We ran TM on a (110) slab of BaCaZnAs<sub>2</sub> (Cmc2<sub>1</sub>) (8.4 Å thick) and found that its electron affinity is 1.81 eV.
We ran PBEsol on a (010) slab of orthorhombic ZnGeN<sub>2</sub> (9.6 Å thick) and found that its electron affinity is 4.47 eV.